At the r2SCAN+rVV10 level, ZnSb2 (I41/amd) shows a mass density of 5.72 g/cm³, a cohesive energy E_c of 2.46 eV per atom and a DOS(E_F) of 0.069 per eV per atom.